First-principles data

* red lead (Pb<sub>3</sub>O<sub>4</sub>) [Pbam], under biaxial strain of -1% in the (001) plane: HSE12s electron effective mass m* 0.47 m_0
* Ni<sub>8</sub>SbP<sub>2</sub> [C2/m]: DFT-PBEsol ΔH<sub>f</sub> -0.40 eV/atom